Formula	Space group	System	Functional	Remark	⁶⁹Ga isotropic hyperfine coupling [MHz]	Dipolar hyperfine coupling T(⁶⁹Ga) (A∥ = A_iso + 2T) [MHz]
wurtzite GaN	P63mc	As on N's site next to interstitial F, charge 0, spin 1/2, about Cs symmetry, nucleus: Ga with 3 N at 1.93 to 1.95 Å, 1 F at 2.15 Å and 1 As at 2.40 Å, 2.4 Å from the atom with the most spin	PBEsol on HSE06 geometries	this charge is never the stable one; the isotropic part lacks core polarization	39.2	19.2
beta-Ga2O3	C2/m	Fe on Ga's site next to S on O's site, charge 0, spin 5/2, on the O site with 3 Ga at a mean 1.91 Å and the Ga site with 6 O at a mean 2.00 Å, about C1 symmetry, nucleus: Ga with 4 O at 1.83 to 1.86 Å, 3.35 Å from the atom with the most spin	r²SCAN on HSE06 geometries	the isotropic part lacks core polarization; in a test radical the isotropic part was over 25% off the all-electron value	7.57	0.74